* V3WAl [P-1, no. 2]: r2SCAN meta-GGA average volume of vanadium atoms by Bader partitioning 12.4 Å³, average volume of tungsten atoms by Bader partitioning 19.4 Å³, average volume of aluminum atoms by Bader partitioning 14.4 Å³
* TiAu2Zn6 [C2/m]: r2SCAN meta-GGA spectral width of the hyperbolic regime 0.00 eV, mean interband ε″ (800–2500 nm) 45
* Li3ScI6 [C2, no. 5]: r²SCAN+rVV10 EFG tensor eigenvalue V_zz for Sc -0.45 ×10²¹ V/m², asymmetry parameter of the electric field gradient at Sc 0.34, Sc NQCC (absolute value) 2.39 MHz, highest nuclear quadrupole resonance frequency of scandium 0.505 MHz
* Cs3NaPb4 [Cmcm, no. 63]: r2SCAN meta-GGA pressure derivative of the band gap -153 meV/GPa, calculated bandgap volume deformation potential α_V 1.76 eV, calculated volume deformation potential of the minimum direct band gap 1.02 eV, bulk modulus −V(∂P/∂V) 11.5 GPa
* Co3NiSb12 [R-3]: r2SCAN meta-GGA Sb 5p electron count per atom (filled states) 3.3, occupied Sb 5p band center relative to the Fermi level -3.64 eV
* CH4N8O4 [Pc, no. 7]: r²SCAN+rVV10 d_NN(H–N) 1.01 Å, d_NN(O–N) 1.22 Å, distance between nearest nitrogen atoms 1.27 Å, d_NN(C–N) 1.31 Å
* Rh8Zn5B4 [Cmmm]: r2SCAN meta-GGA interband contribution to ε_2 at 3 eV 11, interband contribution to ε_2 at 5 eV 8.3
* Cu5O4(PO4)2 [P-1]: r²SCAN shifted to the HSE06 gap calculated E_onset − E_g 0.03 eV, E_onset (direct absorption, α = 10/μm) 1.84 eV, absorption coefficient at 589 nm from direct transitions 9.6 per μm, η_max of an ideal 0.5 μm thick solar cell (direct transitions only) 27.5 %
* La2Ga2Si [C2/m]: r2SCAN meta-GGA calculated electronic band gap 0.0 eV
* Tl3V5O14 [P31m, no. 157]: r²SCAN shifted to the HSE06 gap refractive index for 589 nm light polarised normal to the c axis 2.43, n_c(589 nm) 2.31
* Cs2K2HgBi2 [R-3m, no. 166]: r²SCAN + spin-orbit coupling r2SCAN-calculated gap including spin-orbit effects 0.58 eV
* CrAsSe [P213]: r2SCAN meta-GGA m_e* 1.20 m₀